First-principles data

When Li4Mg2SiGeO8 (space group Pm) is calculated with DFT (PBEsol), the mean atomic volume is 10.5 Å^3/atom. We ran DFT (PBEsol) on ZrTiGeSi3 (space group C2) and found that its mean atomic volume is 15.5 Å^3/atom. When YSc (space group P-6m2) is calculated with DFT (PBE), the calculated band-gap energy is 0.00 eV. When a sheet of orthorhombic PdS2 (space group Pbca) (1 layer) is calculated with r2SCAN meta-GGA (remark: doubtful: it includes the strain energy of another functional's geometry), the formation energy is -0.32 eV/atom. We ran DFT (PBE) on ordered W0.75Mo0.25Ge0.75Si1.25 (space group Cm) and found that its lattice parameter a is 8.017 angstrom, its lattice constant b is 4.626 angstrom, its c is 9.262 angstrom and its β angle of the conventional unit cell is 90.03 °. We ran r2SCAN+D3(BJ)-ATM on a neutral niobium antisite on the lanthanum site (Nb_La) in Ba2LaNbO6 (space group C2/m) (relative to the pure elements, supercell of 40 atoms) (remark: doubtful: it includes the strain energy of another functional's geometry) and found that its defect formation energy is 3.26 eV. When the (11-20) face of PbCdSe2 (space group R-3m) (film thickness 6.2 Å) is calculated with HSE06@PBE, the E_vac − E_VBM is 4.97 eV. We ran DFT (PBEsol) on GeSe2 (space group Fdd2) and found that its calculated band-gap energy is 1.37 eV. Experiment gives GeSe2 (amorphous, glass) an optical gap of 2.24 eV (approximate).